DFT results

crystal	symmetry	functional	ρ(300 K) [micro-ohm cm]	experimental value
cubic TaC	-	GGA-PBEsol	15.0	resistivity 30 μΩ cm (fcc, 293 K)
fluorite-type NbH2	Fm-3m, #225	r2SCAN meta-GGA	13.2	-